Formula & Space group & Case & Functional & Result & expt. \\
\hline
Cd₃Cu₂Ni₂O₈ & #12 & - & DFT-r2SCAN & formation energy -0.97 eV/atom & - \\
wurtzite lithium bromide & - & - & r²SCAN+D4 & formation energy -1.74 eV/atom & LiBr (Fm-3m): formation enthalpy -350.2 kJ/mol, or -1.815 eV/atom (298 K) \\
HfNb₄PTi₄ & #63 & - & the learned potential PET-MAD, at its own relaxed structure and not DFT's & volume, as a learned potential alone relaxes it 17.34 Å³ per atom; formation energy, as a learned potential alone relaxes it -0.351 eV per atom; energy above rivals, as a learned potential alone relaxes it 28 meV per atom & - \\
CuNi₃ & #166 & u: 7.3, double counting: fixed, kelvin: 600 & PBEsol+DMFT at 600 K with U = 7.3 eV and a fixed double counting, paramagnetic & paramagnet's gap by DMFT 0.0 eV; mass enhancement by DMFT 1.9; electronic heat capacity coefficient γ by DMFT, per formula unit 59.4 mJ/(mol K²); paramagnet's largest lasting local moment along one axis by DMFT 0.3 μB; largest instantaneous local moment along one axis by DMFT 1.04 μB & - \\